| formula | symmetry | system | functional | remark | result |
|---|---|---|---|---|---|
| WSn₃S₅Se₃ | Cm | P_{S} (site 1 of 3), substitution level 1/10 | r²SCAN | - | ΔE_sub 1.51 eV |
| FeZnO3 | R-3 | - | r²SCAN | - | a-axis length 5.011 Å; c lattice constant 13.71 Å |
| In₃AlAs₂Sb₂ | Pmm2 | neutral V_{Al}, simulation box of 32 atoms | r²SCAN | - | mean outward NN displacement Δr around the defect -0.145 Å; maximum host-atom displacement 0.268 Å |
| LaCuGa(10-10) surface | P-62m | 18.2 Å thick film | optB86b-vdW | - | density of states N(E) averaged over approximately EF ± 0.2 eV 0.723 states/eV per atom |
| RuCu₃S₄ | I-42m | neutral S_{Ru}, simulation box of 32 atoms | r²SCAN | - | density of states N(E) averaged over approximately EF ± 0.4 eV 0.445 states/eV per atom |
| Ba₂PdPH(010) surface | P2₁/m | 6.6 Å thick film | HSE06 | - | geometric slab thickness excluding atomic radii 4.735 Å; separation of the closest pair of atoms 1.666 Å |
| Zr4RuRh3 | Amm2 | - | PET-OMAD-S (machine-learned potential) | - | incompressibility 168 GPa |
| NaBa₄Ta₃O₁₂ | Im-3m | - | HSE06+BSE | - | Eb^exc of the direct-exciton ground state 0.777 eV; energy of the first bright exciton 4.162 eV; refractive index at 589 nm including excitonic effects 2.203 |
| φ-AgIn2 | I4/mcm | Sr substituting for In, 1 in 16 | PET-OMAD-S (machine-learned potential) | - | ΔE_sub -1.14 eV |
| Mg₆ZnHgSe₆Te₂ | Cm | - | LDA | doubtful: it includes the strain energy of another functional's geometry | formation energy referenced to the Pm phases of Mg₃ZnSe₃Te and Mg₃HgSe₃Te 0.24 meV/atom |
| VGeO₄ | I4₁md | - | CHGNet 0.3.0 (machine-learned potential) | - | softest optical mode frequency at q = 0 (negative if unstable) 110.5 cm⁻¹ |
| ZrIn₃ | - | (100) film, approximately 11 Å thick, with Mg on the outermost In sites | PBEsol | - | work function 3.82 eV |